First-principles data

Within LDA, InSbSe3 (R3m) ((0001)-plane biaxial strain: -0.75%) is found to have an energy difference ΔE with respect to the unstrained lattice of 0.882 meV per atom and an average in-plane normal stress (+ tensile, − compressive) of -0.747 GPa.
VMo2N3 (P-6m2) ((11-20)-plane biaxial strain: +0.8%) was studied in PET-OMat-S (machine-learned potential), where its energy difference ΔE with respect to the unstrained lattice equals 3.003 meV per atom and its average in-plane normal stress (+ tensile, − compressive) equals 5.991 GPa.
Within EAM (force field), CoPdNi2 (Pmm2) (+1.2% biaxial strain in the (010) plane) is found to have an energy difference ΔE with respect to the unstrained lattice of 3.058 meV per atom and an average in-plane normal stress (+ tensile, − compressive) of 3.235 GPa.
Within GGA-PBEsol, YScN2 (P4/mmm) (ε_[100] = -3%, uniaxial) is found to have an energy difference ΔE with respect to the unstrained lattice of 12.95 meV per atom and a uniaxial stress σ (positive in tension) of -10.65 GPa.
ordered Mg0.5Zn0.5TiO3 (R3) ((0001)-plane biaxial strain: +0.5%) was studied in rigid-ion Morse (force field), where its energy difference ΔE with respect to the unstrained lattice equals 0.661 meV per atom and its average in-plane normal stress (+ tensile, − compressive) equals 2.011 GPa.
ordered PbSnTe0.5S0.5Se (P4/mmm) ((100) biaxial strain, ε∥ = +1.5%, ε⊥ = 0) was studied in r²SCAN, where its energy difference ΔE with respect to the unstrained lattice equals 4.029 meV per atom and its average in-plane normal stress (+ tensile, − compressive) equals 1.368 GPa.
ordered Cd0.625Hg0.125Zn0.25Se (P3m1) (ε_[0001] = -2%, uniaxial) was studied in GGA-PBE, where its energy difference ΔE with respect to the unstrained lattice equals 2.390 meV per atom and its uniaxial stress σ (positive in tension) equals -1.261 GPa.
A sheet of Zr4S5Se3 (+0.8% biaxial strain in its plane) was studied in SevenNet-0 (machine-learned potential), where its energy difference ΔE with respect to the unstrained lattice equals 1.144 meV per atom and its average in-plane stress σ2D (+ tensile, − compressive) equals 0.559 N/m.
Within GFN1-xTB (tight binding), wurtzite GaP (P63mc) (-0.5% uniaxial strain along [11-20]) is found to have an energy difference ΔE with respect to the unstrained lattice of 0.182 meV per atom and a uniaxial stress σ (positive in tension) of -0.533 GPa.
Rb2Pd3Se4 (Fddd) (-1% uniaxial strain along [010]) was studied in PET-MAD-S 1.6 (machine-learned potential), where its energy difference ΔE with respect to the unstrained lattice equals 0.213 meV per atom and its uniaxial stress σ (positive in tension) equals -0.259 GPa.
Within revPBE+D3(BJ), alpha-cristobalite silicon dioxide ((001)-plane biaxial strain: +2.4%) is found to have an energy difference ΔE with respect to the unstrained lattice of 3.537 meV per atom and an average in-plane normal stress (+ tensile, − compressive) of 1.488 GPa.
ordered Si0.5Sn0.5 (C2/c) ((001)-plane biaxial strain: +1%) was studied in MACE-MPA-0 (machine-learned potential), where its energy difference ΔE with respect to the unstrained lattice equals 1.222 meV per atom and its average in-plane normal stress (+ tensile, − compressive) equals 0.709 GPa.
Within PBE+D3(BJ), CuAlCl4 (P-42c) (+1% uniaxial strain along [001]) is found to have an energy difference ΔE with respect to the unstrained lattice of 0.100 meV per atom and a uniaxial stress σ (positive in tension) of 0.157 GPa.
Within optB86b-vdW, MnWCoNi (Fmmm) ((001)-plane biaxial strain: +1.5%) (remark: doubtful: it includes the strain energy of another functional's geometry) is found to have an energy difference ΔE with respect to the unstrained lattice of -8.910 meV per atom.
Within MACE-MPA-0 (machine-learned potential), orthorhombic PtSi (Pnma) (+1.2% biaxial strain in the (001) plane) is found to have an energy difference ΔE with respect to the unstrained lattice of 3.211 meV per atom and an average in-plane normal stress (+ tensile, − compressive) of 2.741 GPa.
Al2NP (R3m) (ε_[1-100] = -2%, uniaxial) was studied in MACE-MPA-0 (machine-learned potential), where its energy difference ΔE with respect to the unstrained lattice equals 2.250 meV per atom and its uniaxial stress σ (positive in tension) equals -2.346 GPa.
ordered Ta0.5Nb0.5N (P-6m2) (+3.6% strain along [1-100], no Poisson relaxation) was studied in GGA-PBE, where its energy difference ΔE with respect to the unstrained lattice equals 24.77 meV per atom and its uniaxial stress σ (positive in tension) equals 19.64 GPa.
TaSi7C8 (R3m) (ε_[0001] = +2.4%, uniaxial) was studied in PET-MAD-S 1.6 (machine-learned potential), where its energy difference ΔE with respect to the unstrained lattice equals 8.680 meV per atom and its uniaxial stress σ (positive in tension) equals 10.72 GPa.
Within PET-OMat-S (machine-learned potential), LiCaGa (P-6m2) ((0001)-plane biaxial strain: -1.6%) is found to have an energy difference ΔE with respect to the unstrained lattice of 2.238 meV per atom and an average in-plane normal stress (+ tensile, − compressive) of -0.904 GPa.
ScInAl2O6 (P-3m1) (-1% uniaxial strain along [11-20]) was studied in GGA-PBEsol, where its energy difference ΔE with respect to the unstrained lattice equals 0.789 meV per atom and its uniaxial stress σ (positive in tension) equals -2.214 GPa.
Within PBE+D3(BJ), Ag3AuI4 (P3m1) ((0001)-plane biaxial strain: -1.5%) is found to have an energy difference ΔE with respect to the unstrained lattice of 2.544 meV per atom and an average in-plane normal stress (+ tensile, − compressive) of -0.892 GPa.
Within PBEsol+D3, trigonal selenium ((0001) biaxial strain, ε∥ = +1.6%, ε⊥ = 0) is found to have an energy difference ΔE with respect to the unstrained lattice of 2.894 meV per atom and an average in-plane normal stress (+ tensile, − compressive) of 1.193 GPa.
Within PET-MAD-S 1.6 (machine-learned potential), ordered Sn0.5Si0.5O2 (Pc) (+3% strain along [010], no Poisson relaxation) is found to have an energy difference ΔE with respect to the unstrained lattice of 1.240 meV per atom and a uniaxial stress σ (positive in tension) of 0.863 GPa.
Within SevenNet-0 (machine-learned potential), Co2NiSi6 (P-3m1) ((0001)-plane biaxial strain: -2.4%) is found to have an energy difference ΔE with respect to the unstrained lattice of 5.786 meV per atom and an average in-plane normal stress (+ tensile, − compressive) of -2.928 GPa.